DFT results

HSE run on diffusion of the O vacancy along the Σ3 (112)[1-10] symmetric tilt grain boundary in rock-salt MgO, q = 0 e (remark: the same calculation in r2SCAN missed its lab check; not relaxed in its magnetic state) finished: migration barrier along the easiest direction, referenced to bulk = -1.96 eV, migration barrier in the easiest direction minus the bulk's, plus the segregation energy = -2.73 eV